wurtzite BeO was studied in HSE06 (remark: without LO-TO splitting), where its highest optical phonon frequency at Γ equals 898 cm-1. As measured, it has a highest zone-centre phonon of 1097 cm⁻¹ (bromellite, Raman).